According to GGA-PBEsol, Ru_ML/Rh(111) (pseudomorphic) (remark: the added element's arrangement is assumed) has an ε_d − E_F of surface-layer Ru of -1.47 eV.
According to GGA-PBEsol, a 2-ML-thick Ru film grown pseudomorphically on Cu(111) (remark: the added element's arrangement is assumed) has an ε_d − E_F of surface-layer Ru of -1.83 eV.